Simulation summary

barium platinum copper nitride Ba2PtCuN (space group P4/mmm) by MACE-MPA-0 (machine-learned potential) => bulk modulus B0 45 GPa
LuAu5 (space group F-43m) by PBEsol => bulk modulus B0 149 GPa
Ge2Sn2S3Se (space group Pm) by PBEsol => bulk modulus B0 47 GPa
Ta3Nb2 intermetallic (space group I4/mmm) by PET-OMat-S (machine-learned potential) => bulk modulus B0 179 GPa
ZnNi2Sb (space group Fm-3m) by LDA => bulk modulus B0 170 GPa
copper gallium tin telluride CuGaSnTe4 (space group I-4) by LDA => bulk modulus B0 36 GPa
hafnium tungsten selenide HfW4Se10 (space group P-3m1) by GFN1-xTB (tight binding) => bulk modulus B0 48 GPa
CScTeY (space group P-3m1) by PBEsol => bulk modulus B0 100 GPa